crystal; system; theory; remark; result
wurtzite GaN co-doped with Sr (4.17% of cation sites) and Hf (4.17% of cation sites); stress-free, one quasi-random Ga44Sr2Hf2N48 cell, single domain; PBEsol; not checked against measurements; "piezoelectric constant e33 0.93 C/m²; piezoelectric constant e31 -0.43 C/m²; piezoelectric constant e15 -0.30 C/m²; piezoelectric constant e31,f of a clamped film -0.72 C/m²"
clean tungsten (110) surface; "trichloro(cyclopentadienyl)hafnium adsorbed on a full inhibitor layer of butanethiol (bound by BuSH → C4H9* + S* + ½ H2; 2.7 per nm²), less one molecule per cell,, 1.48 nm² cell, gas at 10 Pa"; transition-state theory on r²SCAN+rVV10; "not checked against measurements; with estimated vibrations"; log10 of the equilibrium fractional coverage by the intact molecule, ignoring reactions (250 °C) 0.0
SiFI2* -> SiI2* + F* on RhSi(011) with the MnP structure, Si-terminated, in the b < a < c setting; -; rev-vdW-DF2; a lower path, on which other bonds change too, may exist; "F-Si distance in the transition state (breaking bond) 2.05 Å; magnitude of the transition state's imaginary frequency (rigid slab) 131 cm-1; net Bader charge on the adsorbate in the transition state -0.33 e; zero-point correction to the forward barrier -0.02 eV"
B2 nickel monoaluminide; phosphorus substituting for nickel; RPBE; not checked against measurements; isotropic principal value of the elastic dipole (positive if it expands the crystal) 4.8 eV
monoclinic P21/c Hf0.5Zr0.5O2 with 3.12% cation-site Zn doping and 1.56% of O sites vacant for charge compensation; clamped to the polar phase's (001) plane at 0% biaxial strain, in its own lowest orientation, one quasi-random Zr16Hf15ZnO63 cell; PBEsol; not checked against measurements; "shortest edge of the pseudocubic cell 5.033 Å; middle edge of the pseudocubic cell 5.236 Å; longest edge of the pseudocubic cell 5.279 Å"
F/NH-terminated a-Si3N4 (4.3 F/nm², 4.3 NH/nm²); etch step (*N)3SiF + H2O(g) → (*N)2SiF(OH) + *NH (H2O breaking the Si-N back bond), at the Si that starts bonded to F at 1.58, N at 1.73, N at 1.77 and N at 1.80 Å, whose 1.80 Å bond breaks, 1.16 nm² cell; r²SCAN+rVV10; "its edge-sharing tetrahedra may be unusually reactive; one patch of a glass that a learned potential made; one site of one small amorphous model; the surface is metastable, as it has a lower form"; zero-point correction to the reaction energy (from the separated reactants to the product) 0.10 eV
amorphous InGaZnO4 of low density (5.53 g/cm³); "O atom (neighbours Ga at 1.82 Å (which has 4 O), Zn at 1.94 Å (4 O), In at 2.07 Å (4 O); 3.28 Å from the defect) at an O vacancy (charge +1; the missing O was bonded to 2 In and 1 Ga; nearest metals Ga at 1.9 Å, In at 1.9 Å, In at 2.5 Å, Zn at 3.2 Å and In at 3.5 Å)"; LAK on r²SCAN geometries; "not checked against measurements; a learned potential made the glass; this form is never the stable one in HSE06"; "isotropic ¹⁷O hyperfine coupling -33.3 MHz; principal ¹⁷O hyperfine value (smallest in size) -24.2 MHz; principal ¹⁷O hyperfine value (middle in size) -24.3 MHz; principal ¹⁷O hyperfine value (largest in size) -51.4 MHz"
gaseous Rh(NH3); name: amminerhodium; ωB97X-D3(BJ); -; Rh-N distance 2.106 Å
bare (100) face of TiN; F atom (bonded to Ti of the surface) of reacted hexafluoroacetylacetone (enol) (split into C5H2F5O2 (on Ti) and F (on Ti)), coverage 0.86 per nm²; r²SCAN ΔSCF on r²SCAN+rVV10 geometries; "its lab check passed, but had no case like this; other products may be lower"; core-level F 1s binding energy (from the Fermi level, calibrated to one measured line) 683.95 eV
Mg-for-Zr substitution at the (010)-plane 180° ferroelectric domain wall in o-phase (Pca2_1) ZrO2; with the tetragonal pattern reversed and the polar layers in register, which is locally Pbca, charge -2, defect at (0, 0, 0) of the non-polar parent's cell, one defect per 54 Å² of wall, wall moving with oxygen crossing the cation plane; PBEsol on r²SCAN+rVV10 geometries; "not checked against measurements; uncorrected for its images' field, which can attract the wall"; "barrier for the wall to step through the defect (easier direction) 0.728 eV; barrier for the wall to step through the defect (harder direction) 0.772 eV; highest overall climb for the wall to pass the defect (easier direction) 0.740 eV; highest overall climb for the wall to pass the defect (harder direction) 0.772 eV"
amorphous indium gallium zinc oxide (In:Ga:Zn = 4:2:3 in atomic ratio) with interstitial hydrogen; mean over samples; DD-PBE0 + transition-state theory with r²SCAN prefactors; "a learned potential made the glass; the activation energy is too high, to judge by measurements"; activation energy of the defect's diffusivity (charge +1, 100 to 400 °C) 1.46 eV
cubic yttrium sesquioxide; fluorine substituting for oxygen, charge 0, spin 1/2, about C1 symmetry, nucleus: Y with 5 O at 2.21 to 2.37 Å and 1 F at 2.60 Å, with the most spin; HSE06; "hardly checked against measurements for such a metal; this charge is never the stable one; the orbital term is left out, and may be large; the isotropic part lacks core polarization"; "principal ⁸⁹Y hyperfine value (smallest in size) -63.6 MHz; principal ⁸⁹Y hyperfine value (middle in size) -65.3 MHz; principal ⁸⁹Y hyperfine value (largest in size) -73.3 MHz"
amorphous SiO2 with 4.1 OH per nm²; "reaction Ru(tmm)(CO)3 → Ru(tmm)(CO)2* + CO (Ru(tmm)(CO)3 = tricarbonyl(trimethylenemethane)ruthenium) at a full inhibitor layer of CF3COOH (bound by CF3COOH + OH* → C2O2F3* + H2O; 3.4 per nm²), 1.45 nm² cell, gas at 10 Pa"; transition-state theory on rev-vdW-DF2//r²SCAN+rVV10; "not checked against measurements; an unconfirmed saddle; one patch of a glass that a learned potential made; the separated products may be too high; the slab has a lower form; with estimated vibrations"; "log10 of the net rate per site in s⁻¹, ignoring competing reactions (150 °C) -23.7; log10 of the net rate per site in s⁻¹, ignoring competing reactions (250 °C) -19.5; log10 of the net rate per site in s⁻¹, ignoring competing reactions (350 °C) -16.7"
gas-phase elimination of an atomic chlorine anion from FeCl(CO)2⁻ to leave Fe(CO)2; -; ωB97M-V//ωB97X-D3(BJ); "not checked against measurements; the double hybrid and the other functionals disagree; unsure, as CCSD(T) disagrees; spin-contaminated"; dissociation energy at 0 K 2.51 eV
one Rh adatom on freestanding perfect h-BN monolayer with the in-plane lattice expanded by 4% biaxially; where it lands, in a periodic sheet of 72 atoms; HSE06+rVV10 on r²SCAN+rVV10 geometries; -; "highest filled level relative to the vacuum (on the atom's side) -5.15 eV; lowest empty level relative to the vacuum (on the atom's side) -2.51 eV"
adsorbate-free Cu(111); F atom (bonded to Ge) of intact adsorbed GeF4, coverage 1.14 per nm²; RPBE ΔSCF on r²SCAN+rVV10 geometries; "its lab check passed, but had no case like this; at best metastable, as a reacted form is lower"; core-level F 1s binding energy (from the Fermi level, calibrated to one measured line) 683.99 eV
gas-phase reaction NiBr2 → NiBr + Br; -; a collision-limit estimate on CCSD(T)//PBE0-D3(BJ); "not checked against measurements; the program warned about an electronic state"; "log10 of an upper bound on the high-pressure rate constant in s⁻¹ (200 °C) -16.4; log10 of an upper bound on the high-pressure rate constant in s⁻¹ (300 °C) -10.6; log10 of an upper bound on the high-pressure rate constant in s⁻¹ (400 °C) -6.6"
zinc-blende carborundum; beryllium substituting for silicon, charge -2, no free-carrier scattering, 1e20 defects/cm³; PBEsol (partly with r²SCAN force constants) + T-matrix and Boltzmann transport; "the same calculation in r2SCAN missed its lab check on dopants that give free carriers; the defect's scattering is probably a little low; the change in the bonds probably reaches beyond the atoms calculated"; "reduction of the lattice thermal conductivity at 300 K 23 %; added thermal resistivity at 300 K 0.63 m K/kW"
adsorbate-free Rh(111); O atom (bonded to N) of intact adsorbed N2O, coverage 1.01 per nm²; r²SCAN on r²SCAN+rVV10 geometries; at best metastable, as a reacted form is lower; "Bader charge of O (ground state) -0.42 e; Bader charge of O (with the core hole, counting its charge) -0.43 e; adsorbate's gain of Bader electrons with the core hole (which overstates the charge transfer) 0.91"
amorphous phase of In-Ga-Zn-O with 1:1:4 cation stoichiometry; "Zn atom (bonded to 5 O; 3.82 Å from the defect) at an O vacancy (charge 0; the missing O was bonded to 2 Ga and 1 Zn; nearest metals Ga at 1.4 Å, Ga at 1.6 Å, Zn at 1.7 Å, Ga at 3.1 Å and Ga at 3.5 Å)"; r²SCAN; "not checked against measurements; a learned potential made the glass; with the core hole its sign may differ"; "initial-state Zn 1s binding-energy shift (relative to its element's mean in the defect-free film) -0.47 eV; initial-state Zn 1s binding-energy shift (relative to the same atom without the defect) 0.11 eV"
arsenic-doped Si3Ge (P-4m2) with [As_Si] = 1.5×10²¹ cm⁻³ (4.17% of that sublattice); ordered alloy, periodic array of neutral dopants, site beside 2 Si and 2 Ge, at the undoped r2SCAN lattice, site symmetry mm2, no spin-orbit coupling; TASK on r²SCAN geometries; "not checked against measurements; another form is close in energy, and other methods may prefer it"; "Fermi level above the conduction band edge (undoped host with as many electrons in rigid bands) 0.611 eV; density of states at the Fermi level (undoped host with as many electrons in rigid bands) 6.1e+21 per eV per cm³"
amorphous In-Ga-Zn oxide (In:Ga:Zn = 1:1:2); "O atom (neighbours Zn at 1.98 Å (which has 4 O), Zn at 2.01 Å (4 O), Zn at 2.12 Å (4 O), In at 2.25 Å (5 O); 2.31 Å from the defect) at interstitial H (charge 0; as H on metal; nearest metals Zn at 1.8 Å, Zn at 2.4 Å, Zn at 2.4 Å, Zn at 2.7 Å and Zn at 3.1 Å)"; HSE06 on r²SCAN geometries; "a learned potential made the glass; this form is never the stable one in HSE06"; "isotropic ¹⁷O hyperfine coupling -46.0 MHz; principal ¹⁷O hyperfine value (smallest in size) -22.0 MHz; principal ¹⁷O hyperfine value (middle in size) -22.0 MHz; principal ¹⁷O hyperfine value (largest in size) -93.0 MHz"
amorphous In-Ga-Zn oxide (In:Ga:Zn = 2:1:1); "Ga atom (neighbours O at 1.83, 1.87, 1.88 and 1.92 Å; nearest metal Ga at 2.73 Å; 2.25 Å from the defect) at an O vacancy (charge +2; the missing O was bonded to 2 Ga and 1 Zn; nearest metals Zn at 2.0 Å, Ga at 2.2 Å, Ga at 2.3 Å, Ga at 2.5 Å and Ga at 3.3 Å)"; r²SCAN ΔSCF; "not checked against measurements; a learned potential made the glass; without the cell's charged background, about 0.2 eV higher per unit of positive charge"; core-level Ga 2p binding-energy shift (relative to its element's mean in the defect-free film) 0.94 eV
gaseous WO2Me2⁺; doublet, cation of: dimethyldioxotungsten; ωB97X-D3(BJ); -; "W-O distance (center to ligand) 1.674 Å; shortest W-C distance (center to ligand) 2.080 Å; longest W-C distance (center to ligand) 2.379 Å; C-W-C angle 124 degrees; smallest C-W-O angle 104 degrees; largest C-W-O angle 109 degrees"